Simulation summary

Q: What does PBEsol give for ZrAl2BaO6 in R32?
A: The harmonic mean of the directional hole effective masses is 1.034 m₀.